Computed values

At the r2SCAN level, strontium gallium oxide (SrGaO) [C2/m, no. 12] shows a formation energy of -1.89 eV/atom.
According to r2SCAN+rVV10, scandium silver antimonide (ScAg$_{3}$Sb$_{2}$) [P4mm, no. 99] has a density of 7.77 g/cm³, an energy above competing phases of 30 meV/atom, a cohesive energy of 3.57 eV/atom and a states at Fermi level of 0.24 per eV per atom.
At the r2SCAN+U level, LaMnRhO4 [P21] shows a theoretical least direct gap of 0.95 eV.
At the r2SCAN+rVV10 level, Mg$_{2}$BO$_{4}$H [P2$_{1}$, no. 4] shows a density of 2.15 g/cm³, an energy above competing phases of 90 meV/atom and a cohesive energy of 5.48 eV/atom.
According to r2SCAN+rVV10, Sn$_{4}$As$_{2}$Se [P$\bar{3}$m1, no. 164] has a volume of 25.7 Å³/atom.
At the r2SCAN level, CsCl-type FeSi shows a density of 6.87 g/cm³, an energy above competing phases of 7 meV/atom, a cohesive energy of 4.94 eV/atom and a states at Fermi level of 0.13 per eV per atom. In experiments on FeSi (P213), the density is 6.17 g/cm³.
At the r2SCAN level, ordered BaGe$_{0.5}$Si$_{0.5}$P$_{2}$ [P4$_{2}$/nnm, no. 134] shows a magnetic moment of 0.00 μB/atom.
According to r2SCAN, manganese iron nitride (MnFeN) [Pmn2$_{1}$, no. 31] has a lead of the best altermagnetic order over the best other of -15.7 meV per magnetic atom.
At the r2SCAN level, CdI2-type PdTe$_{2}$ shows a theoretical band gap of 0.00 eV. Experimentally, it has a band gap of 0 eV (C6, a metal, no gap).
According to r2SCANh, SrZnTeO5 [C2/c] has a volume of 13.5 Å³/atom.
According to r2SCAN, LiBeTiF7 [R3] has a density of 2.15 g/cm³, an energy above competing phases of 25 meV/atom and a cohesive energy of 5.13 eV/atom.
According to r2SCAN+rVV10, Rb$_{3}$SbTe$_{3}$Se [R3m, no. 160] has a formation energy of -0.86 eV/atom.
According to r2SCAN, a (10$\bar{1}$0) slab of chromium telluride (CrTe) [P6$_{3}$/mmc, no. 194] has a work function of 4.46 eV.
According to PBEsol, rhenium nitride (ReN$_{2}$) [P2$_{1}$/c, no. 14] has a bulk modulus of 412 GPa.
According to r2SCAN+U, Zn$_{2}$VO$_{9}$P$_{2}$ [I4cm, no. 108] has a shear modulus of 27 GPa and a Young's modulus of 73 GPa.
At the r2SCAN level, cobalt boride (Co$_{2}$B) [I4/mcm, no. 140] shows a shear modulus of 133.6 GPa and a Young's modulus of 346 GPa.